clean, atomically flat fcc Ir(322), primitive surface cell / PBEsol + Boltzmann transport (remark: the same calculation in r2SCAN missed its lab check) / degree of diffuse electron scattering, 1 - p (0 when purely specular) 0.749 / dρ/d(1/t) per surface in the thick-film limit, averaged over transport directions 4.69 μΩ cm nm / one surface's contribution to (ρ − ρ<sub>0</sub>)d in a thick film with current along [01-1] 3.76 μΩ cm nm / one surface's contribution to (ρ − ρ<sub>0</sub>)d in a thick film with current along [4-3-3] 5.62 μΩ cm nm / unrelaxed 1 − p, with p the Fuchs specularity parameter (0 for specular reflection) 0.739 / thickness-normalized surface resistivity contribution, Δρ·t per surface, thick film, hypothetical perfectly diffuse surface 6.26 μΩ cm nm
(110) face of bcc tungsten carrying 7.9 F atoms/nm² annealed from a random as-deposited configuration, mean of 2 samples, 114 Å² surface cell / PBEsol + Boltzmann transport (remark: the same calculation in r2SCAN missed its lab check) / degree of diffuse electron scattering, 1 - p (0 when purely specular) 0.532 / dρ/d(1/t) per surface in the thick-film limit, averaged over transport directions 7.14 μΩ cm nm / one surface's contribution to (ρ − ρ<sub>0</sub>)d in a thick film with current along [001] 7.69 μΩ cm nm / one surface's contribution to (ρ − ρ<sub>0</sub>)d in a thick film with current along [1-10] 6.58 μΩ cm nm
fcc rhodium (100) surface with one adsorbed titanium atom per cell, 116 Å² surface cell / r2SCAN + Boltzmann transport (remark: this method missed its lab check) / degree of diffuse electron scattering, 1 - p (0 when purely specular) 0.527 / thickness-normalized surface resistivity contribution, Δρ·t per surface, thick film 3.51 μΩ cm nm / diffuse surface scattering cross section per defect 13.6 Å² / increase in ρt over the clean surface, normalized to 1 defect per nm² 0.91 μΩ cm nm
Ta adsorbed on the Al-terminated (110) surface of θ-CuAl<sub>2</sub> (one atom per cell), cut with its top layer 1.35 Å above the next (Al) layer, termination variant 1, 163 Å² surface cell / r2SCAN + Boltzmann transport (remark: this method missed its lab check on pure metals) / degree of diffuse electron scattering, 1 - p (0 when purely specular) 0.617 / dρ/d(1/t) per surface in the thick-film limit, averaged over transport directions 8.08 μΩ cm nm / one surface's contribution to (ρ − ρ<sub>0</sub>)d in a thick film with current along [001] 6.99 μΩ cm nm / one surface's contribution to (ρ − ρ<sub>0</sub>)d in a thick film with current along [1-10] 9.18 μΩ cm nm / diffuse surface scattering cross section per defect 37.6 Å² / increase in ρt over the clean surface, normalized to 1 defect per nm² 4.92 μΩ cm nm
hcp Ru(10-10) capped with a thin melt-quenched SiOCH layer, layer of 63 atoms per nm², mean of 2 samples, cut with its top layer 0.78 Å above the next, 92 Å² surface cell / LAK + Boltzmann transport (remark: the same calculation in r2SCAN missed its lab check; a learned potential made the layer) / degree of diffuse electron scattering, 1 - p (0 when purely specular) 0.813 / dρ/d(1/t) per surface in the thick-film limit, averaged over transport directions 5.50 μΩ cm nm / one surface's contribution to (ρ − ρ<sub>0</sub>)d in a thick film with current along [1-210] 7.45 μΩ cm nm / one surface's contribution to (ρ − ρ<sub>0</sub>)d in a thick film with current along [0001] 3.55 μΩ cm nm
D513 Cu2Al3(11-20) with one adsorbed Cl atom per cell, 142 Å² surface cell / r2SCAN + Boltzmann transport (remark: this method missed its lab check on pure metals; a wider cell would probably scatter more) / degree of diffuse electron scattering, 1 - p (0 when purely specular) 0.425 / dρ/d(1/t) per surface in the thick-film limit, averaged over transport directions 12.09 μΩ cm nm / one surface's contribution to (ρ − ρ<sub>0</sub>)d in a thick film with current along [0001] 15.79 μΩ cm nm / one surface's contribution to (ρ − ρ<sub>0</sub>)d in a thick film with current along [1-100] 8.34 μΩ cm nm / diffuse surface scattering cross section per defect 16.9 Å² / increase in ρt over the clean surface, normalized to 1 defect per nm² 4.81 μΩ cm nm
single F adatom per surface supercell on the Al-terminated (111) face of CsCl-structured NiAl, 128 Å² surface cell / r2SCAN + Boltzmann transport (remark: this method missed its lab check on pure metals) / degree of diffuse electron scattering, 1 - p (0 when purely specular) 0.739 / thickness-normalized surface resistivity contribution, Δρ·t per surface, thick film 11.67 μΩ cm nm / diffuse surface scattering cross section per defect -4.6 Å² / increase in ρt over the clean surface, normalized to 1 defect per nm² -0.73 μΩ cm nm
Cl* on hcp Ru(0001), one adsorbate per cell, 101 Å² surface cell / r2SCAN + Boltzmann transport (remark: this method missed its lab check) / degree of diffuse electron scattering, 1 - p (0 when purely specular) 0.161 / thickness-normalized surface resistivity contribution, Δρ·t per surface, thick film 1.15 μΩ cm nm / diffuse surface scattering cross section per defect 12.8 Å² / increase in ρt over the clean surface, normalized to 1 defect per nm² 0.92 μΩ cm nm